At the r²SCAN level, trigonal Ta2ZnO6 in P321 shows an effective mass of holes in the a–b plane of 2.8 m_0 and a hole effective mass along [001] of 2.3 m_0.
According to HSE, LaGaSe2 in C2 has a calculated energy gap of 0.5 eV.
According to r²SCAN+U, Mn2Fe3W(PO4)6 in R3 has an energy separation to the next valence band of the same spin of 0.38 eV and an absolute VBM↑–VBM↓ separation of 0.86 eV.
At the r²SCAN level, monoclinic PtCo in C2/m shows a Co 3d electron count per atom (filled states) of 7.6, a centroid of the occupied Co 3d PDOS (EF = 0) of -2.80 eV, a Pt 5d electron count per atom (filled states) of 9.0 and a centroid of the occupied Pt 5d PDOS (EF = 0) of -3.95 eV.
According to r²SCAN, tetragonal AlZn2MgBa in I-4m2 has a bulk resistivity times mean free path along the axis where the product is largest of 18.6 ×10⁻¹⁶ Ω m² and a transport spin polarisation of 17 %.
At the r²SCAN shifted to the HSE06 gap+SOC level, Tl2InSbBr6 in R3 shows a refractive index extrapolated to infinite wavelength of 2.41, a high-frequency dielectric constant of 5.82, a 589 nm refractive index of 2.82, a long-wavelength birefringence of 0.075, a birefringence (λ = 589 nm) of 0.100 and a direct absorption onset at α = 1 μm⁻¹ of 2.13 eV.
According to r²SCAN, tetragonal In2TaTi5 in I4/mmm has a cell volume per atom of 18 A^3/atom.
According to HSE, tetragonal ZnBaF4 in I41/a has a calculated energy gap of 7.5 eV.
At the r²SCAN+U level, rhombohedral Fe2Sr3O6 in R-3c shows an effective electron mass in the c direction of 0.73 m_0.
According to r²SCAN+SOC, tetragonal WZrK2N4 in I-4 has a SOC-induced valence-band spin splitting of 0.00 meV and a conduction-band spin splitting of 0.00 meV.
According to r²SCAN, Ba2Pd3Ga5 in Ibam has an imaginary part of the dielectric constant due to interband transitions at 0.5 eV of 96, an imaginary part of the dielectric constant due to interband transitions at 0.75 eV of 63, an imaginary part of the dielectric constant due to interband transitions at 1 eV of 45, an imaginary part of the dielectric constant due to interband transitions at 1.25 eV of 32, an imaginary part of the dielectric constant due to interband transitions at 1.5 eV of 22 and an imaginary part of the dielectric constant due to interband transitions at 2 eV of 13.
According to r²SCAN+rVV10 shifted to the HSE06 gap, orthorhombic TaK3Po2Se2 in Fmm2 has a RI at 589 nm (along a) of 2.54, a nb(589 nm) of 3.02 and an index of refraction for c-polarized light (589 nm) of 2.65.
At the r²SCAN level, trigonal Am2PuO6 in P-3m1 shows a μ_0M_s of 1.39 T and a spin polarization at EF of 100 %.
At the r²SCAN level, KOs(PO4)2 in R-3 shows a size of the spin moment per osmium atom with spin-orbit interaction included of 1.29 Bohr magnetons.
According to r²SCAN, triclinic ErNaP2S6 in P-1 has an energy separation between the two highest valence bands of 0.10 eV.
According to r²SCAN, Ni4AuZn3 in Pmma has a Fermi-level DOS projected onto Ni 3d orbitals (per eV per Ni atom) of 0.59, a Fermi-level DOS projected onto Au 5d orbitals (per eV per Au atom) of 0.15 and a Fermi-level DOS projected onto Zn 3d orbitals (per eV per Zn atom) of 0.010.